First-principles data

crystal; system; method; remark; result
gaseous C2H5I; name: iodoethane; r²SCAN-D4//ωB97X-D3(BJ); this method's mean absolute error is over its lab check's limit; vertical ionization energy 9.18 eV
Y-substituted polar orthorhombic HfO₂ with Y on 6.25% of cation sites and 1.56% of the O sites vacant to compensate it; (001) film at -3% biaxial strain, one quasi-random Hf30Y2O63 cell, single domain, axis 1 the long one and 3 along the polarization as counted from fluorite; GGA-PBEsol; not checked against measurements; "e31 -0.42 C/m²; e32 -1.52 C/m²; e15 0.09 C/m²; e24 0.86 C/m²"
reaction RuCl2(CO)3(g) → Ru(s) + Cl2(g) + 3 CO(g); -; r²SCAN+rVV10//rev-vdW-DF2; this method missed its lab check, putting depositions too far uphill; "ZPE-uncorrected reaction energy (electronic energies only) 4.35 eV; thermodynamic driving force as ΔG of reaction at 200 °C, each gas at 1 bar 2.24 eV; thermodynamic driving force as ΔG of reaction at 300 °C, each gas at 1 bar 1.84 eV; thermodynamic driving force as ΔG of reaction at 400 °C, each gas at 1 bar 1.45 eV"
hydroxylated m-ZrO₂(-111), OH_br density = 4.5 nm⁻² (br = bridging); "reaction O-H* + O-Hf(NMe2)3* → (O)2Hf(NMe2)2* + HNMe2 (later ligand exchange; following O-H* + Hf(NMe2)4 → O-Hf(NMe2)3* + HNMe2; the grafted Hf is bonded to two O of the surface), 1.33 nm² cell"; ωB97M-V//r²SCAN+rVV10; not checked against measurements; reaction energy to the separated products at the best site found 1.05 eV